DFT results

At the HSE06 level, the O_N-Y_Al complex in wurtzite aluminum nitride (charge 0, spin 1/2, about C1 symmetry, nucleus: Al with 3 N at 1.90 to 1.92 Å and 1 O at 2.01 Å, with the most spin) (remark: this charge is never the stable one; the isotropic part lacks core polarization) shows an isotropic component of the aluminum-27 hyperfine interaction of 225 MHz and a ²⁷Al anisotropic hyperfine constant b (A∥ = a + 2b) of 20.4 MHz.